| compound | symmetry | theory | result |
|---|---|---|---|
| CrOF | Cmcm | r2SCAN+U+rVV10 | a-axis hole effective mass 0.65 m₀; c-axis hole mass mh,c 2.8 m₀ |
| GeSe | Imm2 | r2SCAN+rVV10 | mh* (∥ b) 0.21 m₀; a-axis hole effective mass 1.1 m₀; c-axis hole mass mh,c 1.3 m₀ |
| LaBiZnFeO6 | Pc | r2SCAN+U | mh* (11° from c*) 2.0 m₀; hole mass 11° off the a-axis 7.8 m₀; mh* (∥ b) 28 m₀ |
| Rb2NpTa3O12 | R-3m | r²SCAN | effective mass of holes in the a–b plane 2.5 m₀; c-axis hole mass mh,c 4.0 m₀ |
| Na2Mo2O5(SeO3)2 | C2/c | r²SCAN | c-axis hole mass mh,c 1.4 m₀; mh* (∥ b) 4.7 m₀; mh* (⊥ bc plane) 33 m₀ |
| BiNpCl6 | R-3 | r2SCAN+rVV10 | effective mass of holes in the a–b plane 7.8 m₀; c-axis hole mass mh,c 16 m₀ |
| ZnGa2Te2Se2 | P1 | r2SCAN+rVV10 | effective mass of holes at an angle of 18° to [01−1] 0.20 m₀; hole mass 2° off the a-axis 0.89 m₀; hole effective mass mh* at 18° from the b* axis 6.3 m₀ |
| YbTaO4 | P2/c | r²SCAN | hole effective mass at 10° from the normal to the bc plane 4.0 m₀; mh* (∥ b) 9.1 m₀; hole effective mass mh* at 10° from [001] 11 m₀ |
| RaCdOTe | P6_3mc | r2SCAN+rVV10 | effective mass of holes in the a–b plane 0.61 m₀; c-axis hole mass mh,c 3.2 m₀ |
| K4Sc3GaO8 | R-3m | r²SCAN | effective mass of holes in the a–b plane 1.5 m₀; c-axis hole mass mh,c 7.3 m₀ |
| Y2NiTiO6 | R3 | r2SCAN+U | effective mass of holes in the a–b plane 8.1 m₀; c-axis hole mass mh,c 7.4 m₀ |
| Tl2VCl5 | P4/mmm | r2SCAN+U+rVV10 | effective mass of holes in the a–b plane 6.0 m₀; c-axis hole mass mh,c 5.5 m₀ |
| NaPdF4 | P2_1/c | r²SCAN | mh* (∥ b) 2.5 m₀; hole effective mass mh* at 2° from [001] 3.8 m₀ |
| C9H4CoN2O4 | P21/c | r2SCAN+rVV10 | mh* (∥ b) 12 m₀ |
| SrY2S4 | I-42d | r²SCAN | effective mass of holes in the a–b plane 0.84 m₀; c-axis hole mass mh,c 5.2 m₀ |
| C7H5AlCl2O2 | P-1 | r2SCAN+rVV10 | a-axis hole effective mass 5.8 m₀; hole effective mass mh* at 5° from [010] 16 m₀ |
| Y6MnSn2S14 | P3 | r²SCAN | effective mass of holes in the a–b plane 25 m₀ |
| C20H16Br2CuN8O8 | P-1 | r2SCAN+rVV10 | effective mass of holes in the [10−1] direction 2.0 m₀; effective mass of holes at an angle of 20° to [101] 26 m₀ |
| AgMgRhCl6 | P-31c | r²SCAN | effective mass of holes in the a–b plane 3.9 m₀; c-axis hole mass mh,c 2.1 m₀ |
| Ca3P3N7 | P2/c | r²SCAN | hole effective mass mh* at 2° from [001] 0.93 m₀; hole effective mass at 2° from the normal to the bc plane 1.5 m₀; mh* (∥ b) 13 m₀ |
| Rb2U(PO4)2 | P-3 | r2SCAN+U | effective mass of holes in the a–b plane 20 m₀ |
| Cs3TlMn2Cl8 | P-3m1 | r2SCAN+U+rVV10 | effective mass of holes in the a–b plane 6.6 m₀; c-axis hole mass mh,c 15 m₀ |
| Tl2ThCl6 | P2_1/c | r2SCAN+rVV10 | mh* (3° from c*) 0.92 m₀; hole mass 3° off the a-axis 2.3 m₀; mh* (∥ b) 9.9 m₀ |
| KAlPH | P6_3mc | r²SCAN | effective mass of holes in the a–b plane 0.73 m₀; c-axis hole mass mh,c 3.7 m₀ |
| Sr2HfSnO6 | P2_1/c | r²SCAN | mh* (10° from c*) 3.0 m₀; hole mass 10° off the a-axis 3.1 m₀; mh* (∥ b) 3.2 m₀ |
| Tl3Pb2NpS6 | C2/m | r2SCAN+rVV10 | mh* (∥ b) 3.1 m₀; hole mass 9° off the a-axis 3.5 m₀; mh* (9° from c*) 5.1 m₀ |
| C9H7AgBF4N7 | P2_1/m | r2SCAN+rVV10 | mh* (∥ b) 1.5 m₀ |
| CeNdGeCl2 | P3m1 | r2SCAN+rVV10 | effective mass of holes in the a–b plane 46 m₀ |
| CrIrCl6 | C2 | r2SCAN+U+rVV10 | effective mass of holes at an angle of 15° to [10−1] 2.5 m₀; mh* (∥ b) 3.5 m₀; effective mass of holes at an angle of 16° to [101] 3.6 m₀ |
| Sr5Bi2OS | P4/mmm | r2SCAN+rVV10 | effective mass of holes in the a–b plane 0.21 m₀; c-axis hole mass mh,c 2.4 m₀ |
| CaAg2TiF8 | P2/m | r²SCAN | mh* (∥ b) 5.0 m₀; effective mass of holes at an angle of 2° to [101] 6.4 m₀ |
| NaCu2(SO4)2(OH)·H2O | Cm | r²SCAN | mh* (∥ b) 5.9 m₀; hole mass 6° off the a-axis 7.8 m₀ |